Calculated properties

When a (101̄0) slab of hexagonal In₆Y₂La (P6/mmm) (22.1 Å thick) is calculated with DFT-r2SCAN, the mean nearest-neighbour (NN) spacing is 3.036 Å, the vertical distance between the film's topmost and bottommost nuclei is 20.32 Å and the shortest interatomic distance is 2.814 Å.

We ran DFT-r2SCAN on a (001) slab of rock salt gallium phosphide (Fm3̄m) (7.6 Å thick) and found that its mean nearest-neighbour (NN) spacing is 2.519 Å, its vertical distance between the film's topmost and bottommost nuclei is 5.221 Å and its shortest interatomic distance is 2.477 Å.

We ran DFT-r2SCAN on a (100) slab of monoclinic ordered Hf₀.₅Ti₀.₅Ni (P2₁/m) (4.7 Å thick) and found that its mean nearest-neighbour (NN) spacing is 2.530 Å, its vertical distance between the film's topmost and bottommost nuclei is 2.579 Å and its shortest interatomic distance is 2.492 Å.

We ran DFT-HSE06 on a (101) slab of tetragonal Rb₂PdI₆ (rubidium hexaiodopalladate) (I4/m) (12.7 Å thick) and found that its mean nearest-neighbour (NN) spacing is 2.928 Å, its vertical distance between the film's topmost and bottommost nuclei is 9.868 Å and its shortest interatomic distance is 2.679 Å.

When a (100) slab of orthorhombic RhSc₃ (Pnma) (9.8 Å thick) is calculated with DFT-r2SCAN, the mean nearest-neighbour (NN) spacing is 2.601 Å, the vertical distance between the film's topmost and bottommost nuclei is 9.131 Å and the shortest interatomic distance is 2.476 Å.

When a film with its surfaces parallel to the (101) planes of LaOBr (lanthanum oxybromide) (about 14 Å thick, with antimony in place of the outermost lanthanum) is calculated with DFT-PBEsol, the mean nearest-neighbour (NN) spacing is 2.513 Å, the distance between the outermost atomic planes is 12.79 Å and the distance from a substituted site to the nearest host atom in the film is 2.017 Å.

We ran DFT-r2SCAN on a (101̄0) slab of hexagonal InPt₂Ba (P6₃/mmc) (8.0 Å thick) and found that its mean nearest-neighbour (NN) spacing is 2.780 Å, its vertical distance between the film's topmost and bottommost nuclei is 6.427 Å and its shortest interatomic distance is 2.624 Å.

We ran DFT-r2SCAN on a (101̄1) slab of β-thorium disilicide (10.7 Å thick) and found that its mean nearest-neighbour (NN) spacing is 2.609 Å, its vertical distance between the film's topmost and bottommost nuclei is 9.090 Å and its shortest interatomic distance is 2.380 Å.